We ran DFT (r2SCAN) on BiRb₃F₆ (R3, rhombohedral) and found that its lattice constant a is 6.829 Å and its lattice constant c is 16.31 Å. We ran DFT (PBEsol) on SnInI₃ (Cmcm, orthorhombic) and found that its lattice constant a is 4.512 Å, its lattice constant b is 14.69 Å and its lattice constant c is 11.51 Å.